We ran DD-PBE0 on HSE06 geometries on Li_Mg-H_i in magnesium oxide (charge -1, spin 1/2, about C3v symmetry, nucleus: Mg with 1 H at 1.97 Å and 6 O at 2.10 to 2.14 Å, 1.97 Å from the atom with the most spin, mean of 3 alike) (remark: this charge is never the stable one) and found that its quadrupole coupling eQVzz/h of ²⁵Mg is 0.96 MHz and its net spin on the atom (in its Voronoi cell) is -0.001 electrons.